PBE predicts that trigonal Cd$_{3}$Be$_{3}$SSe$_{5}$ (space group P3m1, No. 156) has a bulk modulus of 55 GPa.
PBE gives zinc blende SnC an E$_{f}$ of 0.75 eV atom⁻¹.
PET-OMat-S (machine-learned potential) predicts that Al2AsBi (space group P3m1) has an elastic modulus C$_{44}$ of 20.76 GPa, a Voigt-Reuss-Hill Poisson ratio ν$_{VRH}$ of 0.283, a polycrystalline P-wave velocity of 4.015 km s⁻¹, a polycrystalline shear wave velocity of 2.208 km s⁻¹ and a θ$_{D}$ from the mean sound velocity of 240.5 K.
PBE+D3(BJ) gives VSe2 (space group P-3m1) (remark: not the ground state) a net spin moment of 0.16 μB/atom.